Simulation summary

DFT (PBEsol) gives anatase TiO2 with 2 P for Ti and 2 N for O in 8 formula units (lowest arrangement found, stress-free, space group P21) (remark: not checked against measurements) a lowest zone-center optical phonon (24-atom cell, no LO-TO splitting) of 78 cm-1 and a highest zone-center optical phonon (24-atom cell, no LO-TO splitting) of 1171 cm-1.
DFT (PBEsol) predicts that Sr4Ti3O10 in the Ruddlesden-Popper structure with 1 substitutional Sn on the Ti sublattice per 2-formula-unit cell (C2/m, stress-free) (remark: not checked against measurements) has a lowest zone-center optical phonon (34-atom cell, no LO-TO splitting) of 26 cm-1 and a highest zone-center optical phonon (34-atom cell, no LO-TO splitting) of 800 cm-1.